Calculated properties

We ran DFT-PBEsol on a neutral Zr antisite on the Pb site (Zr_{Pb}) in Zr2PbC (P63/mmc, no. 194) (32-atom cell, from the pure elements) (remark: doubtful) and found that its formation enthalpy is 1.4 eV.

When a neutral native Zn interstitial (Zn_{i}) in Hg2Zn3S3Se2 (R3m, no. 160) (40-atom cell, from the pure elements) is calculated with SevenNet-0 (machine-learned potential), the formation enthalpy is 1.2 eV.

We ran DFT-PBEsol on a neutral C antisite on the N site (C_{N}) in Ta6CN2 (P-3m1, no. 164) (36-atom cell, from the pure elements) and found that its formation enthalpy is 0.7 eV.

When a neutral vacancy on the Ru sublattice (V_{Ru}) (site 2 of 3) in Ru5CoAl6 (P4/mmm, no. 123) (24-atom cell, from the pure elements) is calculated with DFT-PBEsol, the formation enthalpy is 1.4 eV.

We ran DFT-PBEsol on a neutral native Zn interstitial (Zn_{i}) in HgZn5Te6 (P3m1, no. 156) (36-atom cell, from the pure elements) (remark: doubtful: a label or description may not fit the structure that was computed) and found that its formation enthalpy is 1.0 eV.

When a neutral vacancy on the Pt sublattice (V_{Pt}) in Rh3Pt (P63/mmc, no. 194) (24-atom cell, Pt-rich) is calculated with r2SCAN+SOC (remark: doubtful: it includes the strain energy of another functional's geometry), the formation enthalpy is 1.5 eV.

We ran DFT-HSE06 on a neutral vacancy on the Sc sublattice (V_{Sc}) (next to 4 Cu and 4 Zn) in Sc3Cu2Zn (P-3m1, no. 164) (36-atom cell, from the pure elements) (remark: doubtful: it includes the strain energy of another functional's geometry) and found that its formation enthalpy is 2.3 eV.

We ran DFT-PBEsol on a neutral La vacancy (next to 4 La and 12 Pd) in La3Pd8Cu (Cm) (36-atom cell, from the pure elements) and found that its formation enthalpy is 2.8 eV.

We ran DFT-HSE06 on a neutral vacancy on the Al sublattice (V_{Al}) in Pd3Al (I4/mcm, no. 140) (32-atom cell, Al-rich) (remark: doubtful: it includes the strain energy of another functional's geometry) and found that its formation enthalpy is 4.1 eV.

We ran MACE-MPA-0 (machine-learned potential) on a neutral Te antisite on the Sn site (Te_{Sn}) in Pb3SnSeTe3 (Pmm2, no. 25) (32-atom cell, from the pure elements) and found that its formation enthalpy is 1.3 eV.

When a neutral native Cd interstitial (Cd_{i}) in AgCd3PS6 (Cc, no. 9) (44-atom cell, from the pure elements) is calculated with WC (remark: doubtful: it includes the strain energy of another functional's geometry), the formation enthalpy is 0.6 eV.

We ran DFT-PBEsol on a neutral Te-on-Ag antisite (5-fold site) in Ag3TeS3 (P21/m) (28-atom cell, from the pure elements) and found that its formation enthalpy is 0.3 eV.

We ran DFT-PBEsol on a neutral vacancy on the Rh sublattice (V_{Rh}) in Nb2RhAu2 (Immm, no. 71) (35-atom cell, from the pure elements) and found that its formation enthalpy is 3.6 eV.

We ran DFT-r2SCAN on a neutral vacancy on the I sublattice (V_{I}) (site 2 of 3) in KNa4I5 (Immm, no. 71) (30-atom cell, from the pure elements) and found that its formation enthalpy is 4.0 eV.

When a neutral vacancy on the W sublattice (V_{W}) (8-fold site) in W2B3 (Imm2, no. 44) (25-atom cell, B-rich) is calculated with rev-vdW-DF2 (remark: doubtful: it includes the strain energy of another functional's geometry), the formation enthalpy is 2.8 eV.

We ran PET-OMAD-S (machine-learned potential) on a neutral vacancy on the Nb sublattice (V_{Nb}) (site 3 of 3) in Nb5Ru3 (P4/mmm, no. 123) (32-atom cell, Ru-rich) and found that its formation enthalpy is 1.8 eV.

We ran vdW-DF2 on a neutral Pt interstitial in Mg12PtIn3 (P4/mmm) (32-atom cell, from the pure elements) (remark: doubtful: it includes the strain energy of another functional's geometry) and found that its formation enthalpy is -0.5 eV.

We ran DFT-PBEsol on a neutral vacancy on the Ni sublattice (V_{Ni}) in MgScNi (P4/mmm, no. 123) (24-atom cell, from the pure elements) and found that its formation enthalpy is 1.2 eV.

When a neutral vacancy on the Zn sublattice (V_{Zn}) in Sc4AgZn2Al (R-3m, no. 166) (32-atom cell, from the pure elements) is calculated with r2SCAN+D3(BJ)-ATM, the formation enthalpy is 1.8 eV.

When a neutral native Si interstitial (Si_{i}) in ZrNi5Si (P4/mmm, no. 123) (28-atom cell, from the pure elements) is calculated with MACE-MPA-0 (machine-learned potential), the formation enthalpy is -1.3 eV.

When neutral O in an interstitial position (O_{i}) in cubic rubidium hexafluorotitanate (Fm-3m, no. 225) (36-atom cell, from the pure elements) is calculated with r2SCAN+D3(BJ)-ATM, the formation enthalpy is 2.6 eV.

When a neutral vacancy on the As sublattice (V_{As}) (site 1 of 4) in Ga7AlP4As4 (R3m, no. 160) (48-atom cell, from the pure elements) is calculated with r2SCAN+D3(BJ) (remark: doubtful: it includes the strain energy of another functional's geometry), the formation enthalpy is 3.8 eV.

When a neutral vacancy on the Pd sublattice (V_{Pd}) in PdCuGaO4 (Imma, no. 74) (28-atom cell, from the pure elements) is calculated with DFT-HSE06 (remark: doubtful: it includes the strain energy of another functional's geometry), the formation enthalpy is 0.2 eV.

We ran DFT-HSE06 on a neutral Hf-on-Al antisite (site 3 of 4) in ScHf2Al9 (P4/mmm) (24-atom cell, from the pure elements) (remark: doubtful: it includes the strain energy of another functional's geometry) and found that its formation enthalpy is 0.7 eV.

When a neutral vacancy on the Pd sublattice (V_{Pd}) in Cs2PdH2 (I4/mmm, no. 139) (25-atom cell, from the pure elements) is calculated with DFT-r2SCAN, the formation enthalpy is 0.9 eV.

When a neutral vacancy on the Hg sublattice (V_{Hg}) in Cu2HgSnS2Se2 (C2, no. 5) (32-atom cell, from the pure elements) is calculated with MACE-MPA-0+D3(BJ) (machine-learned potential), the formation enthalpy is 1.0 eV.

When a neutral Au-on-Mg antisite (next to 2 Au, 4 Mg and 6 Pt) in Mg6Pt5Au (P2/m) (24-atom cell, from the pure elements) is calculated with DFT-PBEsol, the formation enthalpy is 1.1 eV.

We ran SevenNet-l3i5 (machine-learned potential) on a neutral Ag antisite on the Ni site (Ag_{Ni}) in Mg2NiAg (P4/mmm, no. 123) (32-atom cell, from the pure elements) and found that its formation enthalpy is 0.1 eV.

When a neutral Tl-on-Y antisite in NaYTl2Cl6 (R-3) (40-atom cell, from the pure elements) is calculated with DFT-r2SCAN, the formation enthalpy is 7.1 eV.

When a neutral Mo antisite on the Nb site (Mo_{Nb}) (next to 4 Mo and 4 Nb) in Nb2VMo (F-43m, no. 216) (32-atom cell, from the pure elements) is calculated with DFT-HSE06 (remark: doubtful: it includes the strain energy of another functional's geometry), the formation enthalpy is -0.3 eV.

When a neutral Nb-on-Ti antisite (site 2 of 2) in NbWTi2O8 (Cmm2) (24-atom cell, from the pure elements) is calculated with r2SCAN+rVV10, the formation enthalpy is 1.4 eV.

We ran rev-vdW-DF2 on a neutral vacancy on the Al sublattice (V_{Al}) (site 3 of 3) in SrAl12 (I4/mmm, no. 139) (52-atom cell, Al-rich) (remark: doubtful: it includes the strain energy of another functional's geometry) and found that its formation enthalpy is 0.4 eV.